Task: estimate the WC result for a freestanding sheet of O2 Pb1 Sn1 (remark: doubtful).
Answer: VBM depth below vacuum 4.32 eV

Q: What does optB88-vdW give for the (010) surface of MgZnO2 [Cm] (5.0 Å film)?
A: The VBM depth below vacuum is 5.54 eV.

Q: What does GGA-PBEsol give for a freestanding sheet of Ga4 In2 S3 Se3 (remark: doubtful)?
A: The VBM depth below vacuum is 6.05 eV.

Task: estimate the GGA-PBEsol result for a (100)-oriented Al1 Ga1 In1 N3 surface [C2/m, No. 12] (thickness t = 15.0 Å).
Answer: VBM depth below vacuum 6.54 eV

Task: estimate the GGA-PBE result for the (11-20) surface of SnSi2Ge3 [P3m1] (4.1 Å film, hydrogen-capped).
Answer: VBM depth below vacuum 5.02 eV

Q: What does LDA give for a (11-20)-oriented ordered Cd0.5Zn0.5Te surface [P3m1, No. 156] (thickness t = 11.0 Å)?
A: The VBM depth below vacuum is 5.49 eV.

Q: What does PBE+rVV10L give for neutral Te_Hf in a sheet of Hf2 S4 Te2 Zr1 (36 atoms per supercell)?
A: The VBM depth below vacuum is 5.65 eV.

Task: estimate the GGA-PBE result for the (100) surface of θ-Al2O3 [C2/m] (5.8 Å film).
Answer: VBM depth below vacuum 6.97 eV

Task: estimate the revPBE result for a (001)-oriented Cd1 Sb1 surface [Pbca, No. 61] (thickness t = 4.3 Å).
Answer: VBM depth below vacuum 4.29 eV

Q: What does HSE06 give for a freestanding sheet of Mo1 O2 S2 W1?
A: The VBM depth below vacuum is 6.12 eV.

Q: What does GGA-PBE give for a (10-10)-oriented wurtzite InN surface [P63mc, No. 186] (thickness t = 9.2 Å)?
A: The VBM depth below vacuum is 5.08 eV.

Q: What does LDA give for a freestanding sheet of 1T-PtSe2 [P-3m1, No. 164] (thickness of 2 layers)?
A: The VBM depth below vacuum is 5.15 eV.

Q: What does HSE06@PBE give for a freestanding sheet of S4 Se2 W3 [Cm, No. 8] (thickness of 2 layers) (remark: doubtful)?
A: The VBM depth below vacuum is 5.79 eV.

Task: estimate the HSE06@PBE result for a (10-10)-oriented wurtzite Si0.5Ge0.5 surface [P63mc, No. 186] (slab thickness 10.1 Å, H-passivated).
Answer: VBM depth below vacuum 4.75 eV

Q: What does WC give for a freestanding sheet of Mo1 Se2?
A: The VBM depth below vacuum is 5.39 eV.

Task: estimate the GGA-PBE result for the (100) surface of SnGeO4 [Cmmm] (12.9 Å film).
Answer: VBM depth below vacuum 7.95 eV

Measurements on GaAs (F-43m) find an ionisation energy of 5.56 eV.
Task: estimate the LDA result for a (10-10)-oriented WZ GaAs surface (thickness t = 3.5 Å).
Answer: VBM depth below vacuum 5.35 eV

Q: What does optB88-vdW give for a (110)-oriented chalcopyrite CdSnP2 surface [I-42d, No. 122] (thickness t = 8.3 Å)?
A: The VBM depth below vacuum is 5.35 eV.

Q: What does LDA give for the (010) surface of Ta2O5 [Pmmn] (13.0 Å film)?
A: The VBM depth below vacuum is 5.79 eV.

Q: What does r²SCAN give for a freestanding sheet of ordered Mo0.5W0.5S2?
A: The VBM depth below vacuum is 6.01 eV.

Q: What does r²SCAN give for the (010) surface of AlB3N2P2 [Cm] (6.1 Å film)?
A: The VBM depth below vacuum is 4.98 eV.

Q: What does PBE+D3(BJ) give for a freestanding sheet of 1T-HfSe2 (thickness of 2 layers)?
A: The VBM depth below vacuum is 5.44 eV.

Task: estimate the LDA result for a (11-20)-oriented C1 Sn1 Te1 Zn1 surface [R3m, No. 160] (thickness t = 3.8 Å).
Answer: VBM depth below vacuum 5.31 eV

Q: What does RPBE give for the (100) surface of NaAlSi [P4/nmm] (8.2 Å film)?
A: The VBM depth below vacuum is 3.22 eV.

Q: What does WC give for a (11-20)-oriented S2 Tl1 Y1 surface [R-3m, No. 166] (thickness t = 4.0 Å)?
A: The VBM depth below vacuum is 5.49 eV.

Q: What does r²SCAN give for the (010) surface of fergusonite YNbO4 [C2/c] (16.4 Å film)?
A: The VBM depth below vacuum is 7.41 eV.

Q: What does PBE0@PBE give for the (100) surface of α-cristobalite-like CO2 [P41212] (6.0 Å film)?
A: The VBM depth below vacuum is 10.35 eV.

Q: What does r²SCAN give for a (110) thin film of Cd1 O1 (approximately 9 Å thick, with Cu on the outermost Cd sites) (remark: doubtful)?
A: The VBM depth below vacuum is 5.88 eV.

Q: What does RPBE give for a (11-20)-oriented Ge1 Mg1 N2 surface [P3m1, No. 156] (thickness t = 4.8 Å)?
A: The VBM depth below vacuum is 4.86 eV.

Task: estimate the GGA-PBE result for a (100)-oriented I2 Sr1 surface [Pnma, No. 62] (thickness t = 12.6 Å).
Answer: VBM depth below vacuum 6.32 eV

Task: estimate the PBE+D3(BJ) result for a (11-20)-oriented Al3 As1 In2 Sb4 surface [R3m, No. 160] (thickness t = 4.4 Å).
Answer: VBM depth below vacuum 5.10 eV

Q: What does HSE06@PBE give for a (110)-oriented NaCl-type SrO surface (thickness t = 7.2 Å)?
A: The VBM depth below vacuum is 4.34 eV.